DFT results

When platinum(II) sulfate (Cmcm) is calculated with DFT (PBEsol), the volume per atom is 11 Å^3/atom.
We ran r2SCAN meta-GGA on LaAuAl$_5$Ga intermetallic (P4mm) and found that its volume per atom is 20 Å^3/atom.